Simulation summary

crystal; symmetry; case; method; result
YOBr; P4/nmm, No. 129; -; HSE06; theoretical band gap of the monolayer 6.02 eV
NbWMo2B4 (001); Amm2, No. 38; terminated by 2 B, with 2 Mo beneath; r2SCAN; work function Φ 4.7 eV
tetragonal scheelite LuNbO4; -; -; r2SCAN with HSE06 band edges; Fermi-level limit for hole doping measured upward from the top of the valence band 1.44 eV
SrO2; C2/c; (111) surface, ending in O over Sr, O and O, from the bulk band edges; HSE06; VBM depth below vacuum 4.8 eV
NaCl-type ThSb (111); -; terminated by a half-occupied layer of Th, with Sb beneath; r2SCAN+rVV10; Δz of surface Th (positive away from the slab center) -0.59 Å
TaPt2 (001); Cmcm, No. 63; TaPt2-terminated, with TaPt2 beneath; r2SCAN; "Δz of surface Ta (positive away from the slab center) -0.08 Å; Δz of surface Pt (positive away from the slab center) -0.05 Å"
Gd5Au2Sb (001); I4/mcm, No. 140; Sb-terminated, with 2 Gd beneath and, on the other side, terminated by 2 Gd, with GdAu2 beneath; r2SCAN; "mean surface energy γ 0.85 J/m²; mean surface stress (f_xx + f_yy)/2 (tension positive) 0.2 N/m"
KNaMoO2F4; P4/nmm; (111) surface, ending in O over MoF3; r2SCAN; Δz of surface O (positive away from the slab center) 0.86 Å
Ga2Al4O9 (10-11); P-3c1, No. 165; terminated by 3 O, with GaAl2 beneath; r2SCAN; "occupied surface-state level above the bulk VBM 1.08 eV; energy of the lowest unoccupied surface state below the CBM 0.68 eV; scalar surface stress ½ Tr f (positive if tensile) 0.3 N/m"
YSc2In3Se6; C2/m; Y vacancy, in the growth that favours it most; r2SCAN+rVV10 with HSE06 band edges; "defect formation energy of the 0 charge state for E_F at the valence band edge 0.53 eV; defect formation energy of the -1 charge state for E_F at the valence band edge 0.53 eV; defect formation energy of the -2 charge state for E_F at the valence band edge 0.54 eV; defect formation energy of the -3 charge state for E_F at the valence band edge 0.56 eV"
Sc2CoIn; P4/mmm, No. 123; V_Sc⁰, Sc-rich; r2SCAN; "ΔE_f without atomic relaxation 2.94 eV; change in net magnetic moment 0.2 μB"
Gd(NO3)(OH)2 (001); P2_1, No. 4; terminated by O (out of NO2), with NO (out of NO2) and O beneath; r2SCAN+rVV10; on-site magnetic moment μ of the outermost Gd atoms 6.89 μB
pectolite (NaCa2Si3O8(OH)); -; N_O, site 2i at 0.23 0.59 0.6; r2SCAN with HSE06 band edges; "zero-phonon energy for electron capture at a centre of charge 0 3.92 eV; reorganization energy for electron capture by the q = 0 defect 1.43 eV; mean phonon energy E_ph for capture of an electron by the 0 charge state 95 meV; lower bound on the HR factor for electron capture at charge 0 15.1; classical nonradiative multiphonon (NMP) barrier for electron capture in charge state 0 1.08 eV; emission peak energy for radiative electron capture in charge state 0 2.49 eV"
ordered Ba0.5Ca0.5O (001); Pnma, No. 62; O-terminated, with Ca beneath; r2SCAN; E_surf 1.1 J/m²
CdS (21-30); P6_3mc, No. 186; CdS-terminated, with CdS beneath; r2SCAN+rVV10; Δz of surface S (positive away from the slab center) 0.17 Å
Sr3InP3 (001); Pnma, No. 62; Sr-terminated, with Sr and P beneath, from the bulk band edges; r2SCAN+rVV10; EA 1.3 eV